1. SrTaH7 (P21/m): r2SCAN meta-GGA H-site bond distance averaged over the first neighbor shell 1.820 Å
2. BaAs2H8 (C2/m): r²SCAN+D3(BJ) H-site bond distance averaged over the first neighbor shell 1.741 Å